DFT results

AlMe3 adsorbed on Ge(100)-(2×1), with one Cl on each dimer atom, coverage 0.78 per nm², intact by r2SCAN+rVV10 (remark: at best metastable, as a reacted form is lower in r2SCAN+rVV10) → shortest Al_ads–Cl_surf bond distance 2.81 angstrom, largest change in Al–C bond distance upon adsorption 0.011 angstrom